DFT results

Task: estimate the transition-state theory on rev-vdW-DF2//r2SCAN+rVV10 result for the etch step (*O)2SiF(OH) + HCl(g) → (*O)2SiClF + H2O(g) (HCl replacing OH) on OH-terminated α-quartz SiO2(0001) (geminal silanols, 9.7 OH/nm²) (1.44 nm² cell) (remark: r2SCAN+rVV10 missed its lab check on barriers).
Answer: log10 of the reaction rate per free site in s⁻¹ from the gas phase at 1 Torr and 25 °C -14.1, log10 of the reaction rate per free site in s⁻¹ from the gas phase at 1 Torr and 250 °C -7.3, log10 of the reaction rate per free site in s⁻¹ from the gas phase at 1 Torr and 600 °C -3.6, log10(k/s⁻¹) for barrier crossing from the adsorbed state at 25 °C -8.6, log10(k/s⁻¹) for barrier crossing from the adsorbed state at 250 °C 0.0 and log10(k/s⁻¹) for barrier crossing from the adsorbed state at 600 °C 4.6

Q: What does transition-state theory on RPBE//r2SCAN+rVV10 give for the reaction Si2H6(g) → Si2H5* + H* (dissociative adsorption) at the two atoms of one dimer (bare Si and bare Si) on Si(001)-(2×1):H surface, apart from the reacting sites (2.36 nm² cell) (remark: r2SCAN+rVV10 missed its lab check on barriers)?
A: The log10 of the reaction rate per free site in s⁻¹ from the gas at 1 Torr and 400 °C is -1.3, the log10 of the reaction rate per free site in s⁻¹ from the gas at 1 Torr and 600 °C is -0.6, the log10 of the reaction rate per free site in s⁻¹ from the gas at 1 Torr and 800 °C is -0.1 and the log10 of the reaction rate per free site in s⁻¹ from the gas at 1 Torr and 1000 °C is 0.2.